Calculated properties

Task: estimate the PET-OMAD-S (machine-learned potential) result for Sn2SeTe in R-3m (on the lattice of Pb2SeTe).
Answer: lowest optical phonon at the zone centre (negative if imaginary) -46.42 cm⁻¹

Task: estimate the DFT-r2SCAN result for NaBiHf₂O₆ in Fm3̄m.
Answer: lattice constant a 8.143 Å, density 8.424 g/cm³ and mean distance to the nearest neighbour 2.205 Å

Task: estimate the DFT-PBE result for SrErMn₁₀ in Pmmm.
Answer: volume 15.6 Å³/atom

Q: What does PBE+U give for Cs₂KCo₃F₉ in P6₃/mmc?
A: The formation energy is -2.63 eV/atom.

Q: What does PET-MAD-S 1.6 (machine-learned potential) give for ordered Cd₀.₇₅Zn₀.₂₅S in Pm?
A: The volume is 23.8 Å³/atom.

Task: estimate the MACE-MPA-0 (machine-learned potential) result for W₅Co in Cmmm.
Answer: volume 15.2 Å³/atom

Task: estimate the DFT (LDA) result for HfPtS₄ in P2/m (remark: doubtful: it includes the strain energy of another functional's geometry).
Answer: formation energy -1.03 eV/atom

In the lab, unstrained MoN (hexagonal, ordered, P63mc) shows a band gap of 0 eV (a metal, no gap).
Task: estimate the DFT-PBEsol result for δ2-molybdenum mononitride (under uniaxial strain of +1.5% in the [0001] direction).
Answer: calculated band gap 0.00 eV

Task: estimate the TPSS result for TiRuO₄ in P4̄2₁m (+0.5% isotropic strain within the (100) plane).
Answer: density of states within about 0.4 eV of the Fermi level 0.505 states/eV per atom

Task: estimate the DFT-PBEsol result for ordered AlP₀.₂₅As₀.₇₅ in R3m (+3% biaxial strain parallel to (0001), zero out-of-plane strain) (remark: without LO-TO splitting).
Answer: highest zone-center phonon frequency 412 cm-1

Task: estimate the r2SCAN+D3(BJ) result for a sheet of Sb2Te3 (+6% biaxial strain in its plane).
Answer: ionization energy 5.42 eV

Q: What does PET-OMAD-S (machine-learned potential) give for Cs2CuScBr6 in P4/mmm?
A: The volume is 30.5 Å³/atom.

Q: What does GLLB-SC give for ordered Sn₀.₁₂₅Si₀.₈₇₅C in P3m1?
A: The calculated band gap is 1.80 eV.

Task: estimate the DFT (LDA) result for an ultrathin sheet of Y₂Se₂Te.
Answer: mean distance to the nearest neighbour 2.840 Å, height between the outermost atoms 6.589 Å, lattice constant a 4.102 Å and mean distance from the Y site to its 6 nearest neighbours 2.889 Å

Task: estimate the PET-OMat-S+D3(BJ) (machine-learned potential) result for BiSbSeTe₂ in R3m.
Answer: bulk modulus 43 GPa

Q: What does DFT-r2SCAN give for Ge₃Si₂C₇ in Cm?
A: The calculated band gap is 0.00 eV.